{"formula": "SrMgPt2Zn", "sg": "No. 119", "case": "point defect Y_Sr, 1 of 5 replaced", "xc": "WC", "remark": "doubtful: it includes the strain energy of another functional's geometry", "substitution energy [eV]": -0.38}
{"formula": "Ba3W2O9", "sg": "No. 167", "xc": "DFT-HSE06", "remark": "doubtful: it includes the strain energy of another functional's geometry", "formation energy [eV/atom]": -2.70}
{"formula": "WC-type molybdenum mononitride", "sg": "No. 187", "case": "point defect Na_Mo, 1 of 27 replaced", "xc": "DFT-r2SCAN", "density of states within about 0.4 eV of the Fermi level [states/eV per atom]": 0.501}
{"formula": "NbTeBr3", "sg": "No. 13", "case": "point defect As_Te, 1 of 8 replaced", "xc": "DFT (LDA)", "remark": "doubtful: it includes the strain energy of another functional's geometry", "substitution energy [eV]": 0.80}
{"formula": "ordered InP0.75Sb0.25", "sg": "No. 160", "case": "(11-20) surface, 8.5 Å thick film", "xc": "DFT (LDA)", "theoretical band gap [eV]": 0.97}
{"formula": "Mg3Cd2ZnSe6", "sg": "No. 156", "case": "point defect Cl_Se (next to 1 Mg and 3 Zn), 1 of 24 replaced", "xc": "r2SCAN+D3(BJ)", "remark": "doubtful: the moment doesn't fit the electron count, so bands are partly filled on this k-mesh", "net spin moment of the cell [μB]": 0.556, "largest spin moment on one atom [μB]": 0.044}
{"formula": "Sc2Te", "sg": "I4/mmm", "case": "W substituting for Sc (5-fold site), 1 in 20", "xc": "BEEF-vdW", "density of states within about 0.4 eV of the Fermi level [states/eV per atom]": 0.981}
{"formula": "ordered Ba0.5Ca0.5", "sg": "No. 129", "xc": "DFT-PBEsol", "volume [Å³/atom]": 48.9}
{"formula": "PdSe6Br2", "sg": "No. 2", "case": "point defect S_Br, 1 of 6 replaced", "xc": "HSE06+D3(BJ)", "remark": "doubtful", "theoretical widest gap near the Fermi level [eV]": 0.714}
{"formula": "MnAu2", "sg": "No. 62", "case": "point defect He_i^0, 24-atom supercell, Au-rich conditions", "xc": "PET-OMat-S (machine-learned potential)", "formation energy [eV]": 9.07}
{"formula": "Ba4Ag2N", "sg": "No. 11", "case": "(010) surface, 11.5 Å thick film", "xc": "DFT-r2SCAN", "remark": "doubtful: the cells may differ in a second way, such as a distortion that only some of them made, so their differences needn't come from the stated change", "work function [eV]": 2.15}
{"formula": "MoVSn2S8", "sg": "No. 156", "case": "point defect Br_S (site 2 of 8), 1 of 32 replaced", "xc": "rVV10", "lattice constant a [Å]": 3.447, "lattice constant c [Å]": 24.50, "mean distance from the doped site to its 3 nearest neighbours [Å]": 2.973, "change in volume per atom [%]": 1.208}
{"formula": "CaCu5-type SrPt5", "xc": "DFT-r2SCAN", "lattice constant a [Å]": 5.445, "lattice constant c [Å]": 4.365, "measured": "a = 5.397, c = 4.364 Å (Cu5Ca type, X-ray diffraction)"}
{"formula": "In3P2As", "sg": "No. 115", "case": "point defect Ga_In (site 2 of 3), 1 of 24 replaced", "xc": "DFT-HSE06", "theoretical widest gap near the Fermi level [eV]": 1.007, "theoretical gap between filled and empty levels [eV]": 1.007}
{"formula": "SnPtGe", "sg": "No. 216", "case": "(110) surface, 4.4 Å thick film", "xc": "DFT-r2SCAN", "surface energy [J/m2]": 0.74}
{"formula": "Hf4Cr2CN5", "sg": "P-3m1", "case": "neutral N vacancy (next to 6 Cr), 48-atom cell", "xc": "DFT-HSE06", "largest spin moment on one atom [μB]": 2.604}
{"formula": "SiS2 (silicon disulfide)", "sg": "No. 14", "case": "point defect Pd_Si, 1 of 12 replaced", "xc": "r2SCAN+D3(BJ)", "substitution energy [eV]": 3.45}
{"formula": "YSb4Te7", "sg": "P-3m1", "case": "neutral Sb interstitial, 36-atom cell, from the pure elements", "xc": "rVV10", "formation energy [eV]": 1.07}
{"formula": "Co (cobalt)", "case": "thin film exposing the (0001) face, thickness ≈ 10 Å, Rh substituted for the outermost Co", "xc": "DFT-HSE06", "theoretical band gap [eV]": 0.00}
{"formula": "NbPt3S8", "sg": "P-3m1", "xc": "HSE06+D3(BJ)", "density of states within about 0.4 eV of the Fermi level [states/eV per atom]": 0.265, "elastic constant C11 [GPa]": 134.1, "elastic constant C12 [GPa]": 102.6, "elastic constant C13 [GPa]": 31.08, "elastic constant C33 [GPa]": 40.75, "elastic constant C44 [GPa]": 26.54}
{"formula": "Zr8C3N2", "sg": "No. 12", "case": "point defect C_i^0, 26-atom supercell", "xc": "DFT-r2SCAN", "largest shift of a host atom [Å]": 0.097}
{"formula": "RbKAg2Cl6", "sg": "No. 2", "xc": "DFT-r2SCAN", "density [g/cm³]": 3.210, "mean distance to the nearest neighbour [Å]": 2.534, "lattice constant a [Å]": 4.296, "lattice constant b [Å]": 8.223, "lattice constant c [Å]": 8.971, "mean distance from K to its 8 nearest neighbours [Å]": 3.293}
{"formula": "Ba3Ir4Ge4", "sg": "No. 121", "case": "point defect Co_Ir, 1 of 12 replaced", "xc": "DFT-HSE06", "substitution energy [eV]": 1.60}
{"formula": "V3Ga2", "case": "thin film exposing the (100) face, thickness ≈ 10 Å, Zn substituted for the outermost Ga", "xc": "PBEsol+DMFT", "largest lasting moment of a d shell in the paramagnet [μB]": 0.963, "largest instantaneous moment of a d shell [μB]": 2.265, "mass enhancement of the quasiparticles": 1.524}
{"formula": "RbB2NbO6", "sg": "No. 31", "case": "point defect Ta_Nb, 1 of 4 replaced", "xc": "DFT-r2SCAN", "lattice constant a [Å]": 7.490, "lattice constant b [Å]": 3.949, "lattice constant c [Å]": 9.487, "mean distance from the doped site to its 6 nearest neighbours [Å]": 1.985, "change in volume per atom [%]": -0.172}
{"formula": "TiWCoPt", "sg": "No. 47", "case": "point defect Ta_Ti, 1 of 8 replaced", "xc": "r2SCAN+SOC", "remark": "doubtful: it includes the strain energy of another functional's geometry", "substitution energy [eV]": 0.27}
{"formula": "La2AgAu3Sn4", "sg": "No. 115", "case": "point defect Va_Sn^0 (site 1 of 3), 30-atom supercell", "xc": "DFT-PBEsol", "density of states within about 0.4 eV of the Fermi level [states/eV per atom]": 0.391}
{"formula": "TlSbF6 (thallium hexafluoroantimonate)", "sg": "No. 12", "case": "(100) surface, 7.6 Å thick film", "xc": "DFT-PBEsol", "mean distance to the nearest neighbour [Å]": 2.012, "distance between the film's outermost nuclei [Å]": 7.215, "shortest distance between two atoms [Å]": 1.879}
{"formula": "Be3ZnSe4", "sg": "P-43m", "case": "boron-for-zinc substitution, sublattice concentration 1/8", "xc": "DFT-HSE06", "theoretical widest gap near the Fermi level [eV]": 3.358, "theoretical gap between filled and empty levels [eV]": 0.000}
{"formula": "LiTaRuSi", "sg": "No. 216", "xc": "DFT-PBEsol", "electron effective mass [m_e]": 0.34}
{"formula": "Cs2NaFeBr6", "sg": "No. 139", "case": "point defect He_i^0, 30 atoms per supercell, pure elements as reference", "xc": "PET-OMat-S (machine-learned potential)", "remark": "not the ground state", "formation energy [eV]": 2.67}
{"formula": "NaAlSe2", "sg": "No. 122", "case": "point defect P_Se, 1 of 16 replaced", "xc": "DFT-PBEsol", "net spin moment of the cell [μB]": 1, "largest spin moment on one atom [μB]": 0.412}